crystal & space group & system & functional & remark & result \\
\hline
trigonal Cu$_6$TeSe$_5$ & P3m1, No. 156 & -2% biaxial strain in the (0001) plane & GGA-PBE & - & average volume per atom 20.5 Å3/atom \\
Au3InBi4 & P-3m1 & - & PET-MAD-S 1.6 (machine-learned potential) & - & elastic stiffness c44 19.77 GPa \\
phosphorus & - & 2D form, +1.6% biaxial strain in its plane & SevenNet-l3i5 (machine-learned potential) & without LO-TO splitting & maximum zone-center phonon frequency (no LO-TO splitting) 422 cm^-1 \\
hexagonal ordered Ni$_2$Ge$_{0.5}$Sn$_{0.5}$ & P$\bar{6}$m2, No. 187 & - & SevenNet-l3i5 (machine-learned potential) & - & average volume per atom 12.9 Å3/atom \\
trigonal TaW$_2$ & P$\bar{3}$m1, No. 164 & on the lattice of W2Mo & GGA-PBE & - & lowest Γ-point phonon frequency excluding acoustic modes (imaginary reported as negative) 154.6 cm^-1 \\
tetragonal vanadium disilicide & I4/mmm, No. 139 & - & GGA-PBEsol & - & density of states within about 0.2 eV of the Fermi energy 0.404 states/eV per atom; mean Fermi speed 5.028 10⁵ m/s; structural energy difference relative to the P6422 form 67.40 meV/atom \\
InBNP & P3m1 & - & PET-OMat-S (machine-learned potential) & - & E$_{form}$ -0.16 eV/atom \\
ordered WSe$_{1.5}$S$_{0.5}$ & - & 2D form, +2% biaxial strain in its plane & HSE06@PBE & - & calculated E$_g$^dir 1.818 eV \\
rhombohedral ordered Hf$_{0.6}$Zr$_{0.4}$N & R$\bar{3}$m, No. 166 & -1% biaxial strain in the (0001) plane & PET-MAD-S 1.6 (machine-learned potential) & - & average volume per atom 11.7 Å3/atom \\
Ti8Si5Ge3 & C2/m & - & GGA-PBE & - & E$_{form}$ -0.50 eV/atom \\
Sr2OCl2 & Cmmm & - & GGA-PBE & doubtful: it includes the strain energy of another functional's geometry & E$_{form}$ -2.46 eV/atom \\
orthorhombic Ni$_3$Rb$_2$S$_4$ & Fmmm, No. 69 & -2.25% uniaxial strain along [010] & GGA-PBEsol & - & average volume per atom 21.5 Å3/atom \\